Calculated properties

Task: estimate the transition-state theory on r2SCAN+rVV10 result for the reaction GeH3* → GeH2* + H* (decomposition of an adsorbed fragment; the group's H moves to a surface Si atom that is three or more bonds from its site, and its Ge atom bonds to a surface Si atom that is bonded to its site) at the two atoms of one dimer (Si-GeH3 and Si-H) on otherwise bare Si(001)-2×1 with one C atom in the nearest like top site that isn't bonded to the site (A = 2.36 nm² per surface cell) (remark: this method missed its lab check on barriers; a bare dimer is flat rather than buckled in some state; a higher saddle may lie on the way; a spin crossing wasn't calculated; a structure isn't fully relaxed).
Answer: log10 of the rate constant in s⁻¹ at 400 °C 7.0, log10 of the rate constant in s⁻¹ at 600 °C 8.2, log10 of the rate constant in s⁻¹ at 800 °C 9.0 and log10 of the rate constant in s⁻¹ at 1000 °C 9.5

Q: What does transition-state theory on RPBE//r2SCAN+rVV10 give for the reaction O-SiCl3* + H2O + H2O → O-SiCl2(OH)* + HCl + H2O (co-reactant's ligand exchange; following O-H* + SiCl4 → O-SiCl3* + HCl; the grafted Si is bonded to one O of the surface) on hydroxylated (101) surface of α-cristobalite SiO₂, 4.9 OH nm⁻², all single silanols (A = 1.63 nm² per surface cell) (remark: r2SCAN+rVV10 missed its lab check on barriers; a higher saddle may lie on the way; the products lie above the transition state)?
A: The log10 of the rate constant in s⁻¹ from the adsorbed state at 100 °C is 1.4, the log10 of the rate constant in s⁻¹ from the adsorbed state at 200 °C is 3.5, the log10 of the rate constant in s⁻¹ from the adsorbed state at 300 °C is 4.9 and the log10 of the rate constant in s⁻¹ from the adsorbed state at 400 °C is 5.9.

Task: estimate the transition-state theory on HSE06-D3(BJ)//r2SCAN+rVV10 result for the reaction H* + H* → H2(g) (recombinative desorption) at neighbouring atoms of two dimers in one row (Si-H and Si-H) on otherwise bare Si(001)-2×1 with one P atom in the nearest like top site that isn't bonded to the site (A = 2.36 nm² per surface cell) (remark: r2SCAN+rVV10 missed its lab check on barriers; a bare dimer is flat rather than buckled in some state).
Answer: log10 of the rate constant in s⁻¹ at 400 °C -2.6, log10 of the rate constant in s⁻¹ at 600 °C 1.2, log10 of the rate constant in s⁻¹ at 800 °C 3.6 and log10 of the rate constant in s⁻¹ at 1000 °C 5.3

Task: estimate the transition-state theory on r2SCAN+rVV10 result for the reaction AsH3(g) → AsH2* + H* (dissociative adsorption; AsH2 goes to the Si atom and H to the Ge atom) at neighbouring atoms of two dimers in one row (bare Si and bare Ge) on clean Si(001) 2×1 (A = 2.36 nm² per surface cell) (remark: this method missed its lab check on barriers; a state with two lone dangling bonds may have a lower, spin-polarized form).
Answer: log10 of the rate constant in s⁻¹ from the adsorbed state at 400 °C 10.2, log10 of the rate constant in s⁻¹ from the adsorbed state at 600 °C 10.7, log10 of the rate constant in s⁻¹ from the adsorbed state at 800 °C 11.0 and log10 of the rate constant in s⁻¹ from the adsorbed state at 1000 °C 11.3

Task: estimate the transition-state theory on rev-vdW-DF2//r2SCAN+rVV10 result for the reaction Si2H6(g) → SiH3* + SiH3* (dissociative adsorption) at neighbouring atoms of two dimers in one row (bare Si and bare Si) on H-terminated Si(001)-(2×1) except at the reaction site (A = 2.36 nm² per surface cell) (remark: r2SCAN+rVV10 missed its lab check on barriers).
Answer: log10 of the rate constant in s⁻¹ from the adsorbed state at 800 °C 11.0 and log10 of the rate constant in s⁻¹ from the adsorbed state at 1000 °C 11.1

Q: What does transition-state theory on RPBE//r2SCAN+rVV10 give for the etch step *RuO + *F → RuOF(g) (the Ru is an adatom, and takes F from the terrace) on Ru(0001) with 1.0 F per nm² on its terrace (1.01 nm² cell) (remark: not checked against measurements; a higher saddle may lie on the way; the products lie above the transition state; the saddle may be that of another motion)?
A: The log10 of the rate constant for crossing the barrier (in s⁻¹) at 25 °C is 8.0, the log10 of the rate constant for crossing the barrier (in s⁻¹) at 250 °C is 10.2 and the log10 of the rate constant for crossing the barrier (in s⁻¹) at 600 °C is 11.4.

Task: estimate the transition-state theory on RPBE//r2SCAN+rVV10 result for the reaction As (adatom) + Sb (top layer) → As (top layer) + Sb (adatom) (an adatom's exchange into the top layer) on unpassivated clean GaSb(110) surface (A = 1.58 nm² per surface cell) (remark: not checked against measurements; a lower path may exist).
Answer: log10 of the rate constant in s⁻¹ at 400 °C 7.6, log10 of the rate constant in s⁻¹ at 550 °C 8.4 and log10 of the rate constant in s⁻¹ at 700 °C 9.0

Q: What does transition-state theory on r2SCAN+rVV10 give for the reaction Te (adatom) + Si (top layer) → Te (top layer) + Si (adatom) (an adatom's exchange into the top layer) on clean Si(001)-2×1, strained by +3.0% in its plane (2.51 nm² cell) (remark: not checked against measurements; a bare dimer is flat rather than buckled in some state; its electronic state is in doubt; on this stretched face a flat dimer may be lower)?
A: The log k (base 10, s⁻¹) relative to the beginning of the reaction pathway, T = 400 °C is -1.2, the log k (base 10, s⁻¹) relative to the beginning of the reaction pathway, T = 600 °C is 2.1, the log k (base 10, s⁻¹) relative to the beginning of the reaction pathway, T = 800 °C is 4.1 and the log k (base 10, s⁻¹) relative to the beginning of the reaction pathway, T = 1000 °C is 5.5.